First-principles data

transition-state theory on ωB97M-V//r2SCAN+rVV10 gives the reaction O-H* + HfCp2Cl2 → O-Hf(C5H5)Cl2* + CpH (HfCp2Cl2 = dichlorobis(cyclopentadienyl)hafnium) at a full inhibitor layer of butanethiol (bound by BuSH + OH* → C4H9S* + H2O; 3.3 per nm²) on amorphous HfO2 with 6.7 OH per nm² (1.19 nm² cell, gas at 10 Pa) (remark: not checked against measurements; a surface atom is drawn up, over an unknown barrier; from a constrained structure, not a true saddle; one patch of a glass that a learned potential made; with estimated vibrations) a log10 of the rate constant from the adsorbed state in s⁻¹ at 250 °C of -12.3.
transition-state theory on rev-vdW-DF2//r2SCAN+rVV10 predicts that the reaction [S]* + HfCp(NMe2)3 → NMe2* + [S]Hf(C5H5)(NMe2)2* (HfCp(NMe2)3 = (cyclopentadienyl)tris(dimethylamido)hafnium) at a full inhibitor layer of benzenethiol (bound by PhSH → C6H5* + S* + ½ H2; 2.0 per nm²) on W(110) (clean surface) (lateral cell area 1.48 nm², under 10 Pa of gas) (remark: not checked against measurements; from a constrained structure, not a true saddle; with estimated vibrations) has a log10 of the rate constant from the adsorbed state in s⁻¹ at 250 °C of -10.9.
transition-state theory on HSE06-D3(BJ)//r2SCAN+rVV10 predicts that the reaction [C2F3O2]* + HfCl4 → Cl* + [C2F3O2]HfCl3 at a full inhibitor layer of CF3COOH (bound by CF3COOH + NH2* → C2O2F3* + NH3; 3.4 per nm²) on amorphous Si₃N₄ with 4.3 NH₂ and 4.3 NH per 100 Å² of surface (lateral cell area 1.16 nm², under 10 Pa of gas) (remark: not checked against measurements; its edge-sharing tetrahedra may be unusually reactive; one patch of a glass that a learned potential made; the slab has a lower form; with estimated vibrations) has a log10 of the rate constant from the adsorbed state in s⁻¹ at 250 °C of -6.8.
transition-state theory on optB88-vdW//r2SCAN+rVV10 predicts that the reaction O-[C6H15Si]* + Hf(NMe2)4 → O-Hf(NMe2)3* + [C6H15Si]NMe2 (Hf(NMe2)4 = tetrakis(dimethylamido)hafnium) at a full inhibitor layer of butyl(dimethylamino)dimethylsilane (bound by SiMe2(nBu)(NMe2) + H* → SiC6H15* + C2H7N; 2.1 per nm²), less one molecule per cell, on amorphous SiO₂ film surface with an areal OH density of 4.1/nm² (lateral cell area 1.45 nm², under 10 Pa of gas) (remark: not checked against measurements; an unconfirmed saddle; one patch of a glass that a learned potential made; the slab has a lower form; with estimated vibrations) has a log10 of the rate constant from the adsorbed state in s⁻¹ at 250 °C of -11.0.
transition-state theory on rev-vdW-DF2//r2SCAN+rVV10 predicts that the reaction Hthd → thd* + H* (by O-H scission; Hthd = 2,2,6,6-tetramethyl-3,5-heptanedione (enol)) on amorphous Al₂O₃ film surface with an areal OH density of 7.2/nm² (lateral cell area 2.22 nm², under 10 Pa of gas) (remark: this method missed its lab check on sticking probabilities; one patch of a glass that a learned potential made; the slab has a lower form; with estimated vibrations) has a log10 of the rate constant from the adsorbed state in s⁻¹ at 250 °C of 4.2.
transition-state theory on HSE06-D3(BJ)//r2SCAN+rVV10 gives the reaction SiHCl3 → SiHCl2* + Cl* (opening one of the surface's Si-Si bonds) on Cl/Si(100)-(2×1) at one Cl per dimer atom (lateral cell area 1.18 nm², under 10 Pa of gas) (remark: r2SCAN+rVV10 missed its lab check on sticking probabilities; a higher saddle may lie on the way; an unconfirmed saddle; with estimated vibrations) a log10 of the rate constant from the adsorbed state in s⁻¹ at 250 °C of -20.2.
transition-state theory on rev-vdW-DF2//r2SCAN+rVV10 gives the reaction O-[C5H13O2Si]* + HfCl4 → O-HfCl3* + [C5H13O2Si]Cl* at a full inhibitor layer of trimethoxy(propyl)silane (bound by Si(nPr)(OMe)3 + H* → SiC5H13O2* + CH4O; 2.0 per nm²) on amorphous TiO₂ film surface with an areal OH density of 4.1/nm² (lateral cell area 1.46 nm², under 10 Pa of gas) (remark: not checked against measurements; from a constrained structure, not a true saddle; one patch of a glass that a learned potential made; the top may be a constrained point on the way into the layer; with estimated vibrations) a log10 of the rate constant from the adsorbed state in s⁻¹ at 250 °C of 5.4.
transition-state theory on optB88-vdW//r2SCAN+rVV10 gives the reaction ZnEt2 → ZnEt* + Et* (ZnEt2 = diethylzinc) on clean TiN(100) surface (lateral cell area 1.16 nm², under 10 Pa of gas) (remark: r2SCAN+rVV10 missed its lab check on sticking probabilities; with estimated vibrations) a log10 of the rate constant from the adsorbed state in s⁻¹ at 250 °C of 2.3.
transition-state theory on rev-vdW-DF2//r2SCAN+rVV10 gives the reaction Ru(dmbd)(CO)3 → C9H9O3Ru* + H* (by C-H scission; Ru(dmbd)(CO)3 = tricarbonyl(2,3-dimethylbutadiene)ruthenium) at a full inhibitor layer of butanethiol (bound by BuSH → C4H9S* + ½ H2; 5.7 per nm²) on Ru(0001) (clean surface) (lateral cell area 1.57 nm², under 10 Pa of gas) (remark: not checked against measurements; a structure isn't fully relaxed; from a constrained structure, not a true saddle; with estimated vibrations) a log10 of the rate constant from the adsorbed state in s⁻¹ at 250 °C of -55.8.
transition-state theory on rev-vdW-DF2//r2SCAN+rVV10 gives the reaction HfCl4 → HfCl4* (between the inhibitors) at a full inhibitor layer of bis(dimethylamino)dimethylsilane (bound by SiMe2(NMe2)2 → SiC4H12N* + C2H6N*; 1.3 per nm²) on pristine C54-TiSi₂(001) (lateral cell area 1.57 nm², under 10 Pa of gas) (remark: not checked against measurements; from a constrained structure, not a true saddle; the slab has a lower form; the top may be a constrained point on the way into the layer; with estimated vibrations) a log10 of the rate constant from the adsorbed state in s⁻¹ at 250 °C of 11.6.
transition-state theory on rev-vdW-DF2//r2SCAN+rVV10 predicts that the reaction HfCp(NMe2)3 → Hf(C5H5)(NMe2)2* + NMe2* (with further changes of bonds; HfCp(NMe2)3 = (cyclopentadienyl)tris(dimethylamido)hafnium) on Cu₂O(100) with 5.6 bridging OH/nm² (model of native copper oxide) (lateral cell area 1.43 nm², under 10 Pa of gas) (remark: this method missed its lab check on sticking probabilities; a lower path may exist; with estimated vibrations) has a log10 of the rate constant from the adsorbed state in s⁻¹ at 250 °C of 4.6.
transition-state theory on optB88-vdW//r2SCAN+rVV10 gives the reaction Mo(cht)(CO)3 → Mo(cht)(CO)2* + CO* (Mo(cht)(CO)3 = tricarbonyl(cycloheptatriene)molybdenum) at a full inhibitor layer of butanal (bound by butanal → C4H7O* + ½ H2; 5.9 per nm²) on Mo(110) (clean surface) (lateral cell area 1.54 nm², under 10 Pa of gas) (remark: not checked against measurements; from a constrained structure, not a true saddle; with estimated vibrations) a log10 of the rate constant from the adsorbed state in s⁻¹ at 250 °C of -34.1.
transition-state theory on rev-vdW-DF2//r2SCAN+rVV10 gives the reaction O-[C5H13O2Si]* + MoO2Cl2 → O-MoOCl2(O[C5H13O2Si])* at a full inhibitor layer of trimethoxy(propyl)silane (bound by Si(nPr)(OMe)3 + H* → SiC5H13O2* + CH4O; 1.6 per nm²) on amorphous Ta₂O₅ film surface with an areal OH density of 4.7/nm² (lateral cell area 1.27 nm², under 10 Pa of gas) (remark: not checked against measurements; one patch of a glass that a learned potential made; the slab has a lower form; with estimated vibrations) a log10 of the rate constant from the adsorbed state in s⁻¹ at 400 °C of 2.5.